Calculated properties

α-aluminum oxide, substitutional Mg on the Al site complexed with an Al monovacancy, charge -1, spin 1/2, about C1 symmetry, nucleus: Al with 6 O at 1.82 to 1.99 Å, 1.92 Å from the atom with the most spin | r2SCAN on HSE06 geometries (remark: the ground state is unsure) | quadrupole coupling eQVzz/h of ²⁷Al 3.25 MHz | net spin on the atom (in its Voronoi cell) -0.006 electrons
wurtzite aluminum nitride, substitutional O on the N site complexed with a N monovacancy, charge -1, spin 1/2, about Cs symmetry, nucleus: Al with 3 N at 1.92 to 1.93 Å and 1 Al at 2.61 Å, 2.61 Å from the atom with the most spin | HSE | quadrupole coupling eQVzz/h of ²⁷Al -7.28 MHz | field-gradient asymmetry η 0.12 | net spin on the atom (in its Voronoi cell) 0.037 electrons | net s spin on the atom (in its PAW sphere) -0.004 electrons | net p spin on the atom (in its PAW sphere) -0.001 electrons | net d spin on the atom (in its PAW sphere) 0.005 electrons